Calculated properties

Within RPA@r2SCAN, AsIS [P21/m] is found to have an E_f of -0.26 eV atom⁻¹. Within MACE-MPA-0 (machine-learned potential), La2OY2 [P4/mmm] is found to have an E_f of -1.20 eV atom⁻¹. O4SrTe [R-3m] was studied in PBEsol, where its E_f equals -1.60 eV atom⁻¹. Within PBEsol, Cl6CsInTl2 [R3] is found to have an E_f of -1.29 eV atom⁻¹.